DFT results

Ta4Mo3Ir (Pmmm), +2.4% biaxial strain in the (001) plane by r2SCAN => average DOS within approximately ±0.2 eV of the Fermi level 0.549 states/eV per atom, strain energy 20.79 meV atom⁻¹, average in-plane stress (tensile positive) 8.007 GPa
delta-Al3Ni2 (P-3m1), applied [1-100]–[0001] shear of +0.75% by rMS-RPBEl => average DOS within approximately ±0.2 eV of the Fermi level 0.261 states/eV per atom, strain energy 0.214 meV atom⁻¹, shearing stress (τ) 0.675 GPa
Rh4Zn3Sn (I4/mmm) by optB88-vdW => average DOS within approximately ±0.2 eV of the Fermi level 0.322 states/eV per atom
Fe2Co2Al3Si (P4/mmm), under uniaxial strain of -1% in the [001] direction by r2SCAN => average DOS within approximately ±0.2 eV of the Fermi level 0.605 states/eV per atom, spin polarization near EF -46.73 %, largest local spin magnetic moment μ_spin 0.488 μ_B
NiCuAl4 (P3m1), -3% (10-10) biaxial strain, out-of-plane dimension fixed by SCAN+rVV10 => average DOS within approximately ±0.2 eV of the Fermi level 0.296 states/eV per atom
V2Si (I4/mmm) by r2SCAN => average DOS within approximately ±0.2 eV of the Fermi level 0.508 states/eV per atom, average band velocity magnitude at EF 3.659 10⁵ m/s
VMnIrCo (Pmmm) by PBEsol => average DOS within approximately ±0.2 eV of the Fermi level 0.913 states/eV per atom, average band velocity magnitude at EF 3.661 10⁵ m/s, spin polarization near EF -14.15 %, largest local spin magnetic moment μ_spin 1.771 μ_B, μ_orb of the most magnetic element 0.021 μ_B, G_VRH 148.8 GPa
CaPdP (P63/mmc) by TM => average DOS within approximately ±0.2 eV of the Fermi level 0.606 states/eV per atom